First-principles data

HfTi2Zn [P4/mmm] by r2SCAN -> ⟨V_Bader⟩(Hf) 19.6 Å³, ⟨V_Bader⟩(Ti) 14.4 Å³, ⟨V_Bader⟩(Zn) 21.5 Å³
C11H10F2O2 [P-1] by r2SCAN+rVV10 -> ⟨V_Bader⟩(C) 9.1 Å³, ⟨V_Bader⟩(H) 6.2 Å³, ⟨V_Bader⟩(O) 16.3 Å³, ⟨V_Bader⟩(F) 16.1 Å³
AgRhF6 [P-1] by r2SCAN -> ⟨V_Bader⟩(Ag) 15.8 Å³, ⟨V_Bader⟩(Rh) 10.2 Å³, ⟨V_Bader⟩(F) 13.7 Å³
Cu3Au5 [Cmmm] by r2SCAN -> ⟨V_Bader⟩(Cu) 11.2 Å³, ⟨V_Bader⟩(Au) 17.9 Å³
ZrRhIr [P63/mmc] by r2SCAN -> ⟨V_Bader⟩(Zr) 11.7 Å³, ⟨V_Bader⟩(Rh) 17.0 Å³, ⟨V_Bader⟩(Ir) 19.5 Å³
CrVMoO7 [P-1] by r2SCAN+U -> ⟨V_Bader⟩(Cr) 7.6 Å³, ⟨V_Bader⟩(V) 7.6 Å³, ⟨V_Bader⟩(Mo) 10.9 Å³, ⟨V_Bader⟩(O) 15.8 Å³
Co2Si-type Pd2Sn by r2SCAN -> ⟨V_Bader⟩(Pd) 17.2 Å³, ⟨V_Bader⟩(Sn) 16.1 Å³
Sc4Ta2Ga3N3 [C2/c] by r2SCAN -> ⟨V_Bader⟩(Sc) 10.3 Å³, ⟨V_Bader⟩(Ta) 15.3 Å³, ⟨V_Bader⟩(Ga) 23.4 Å³, ⟨V_Bader⟩(N) 12.4 Å³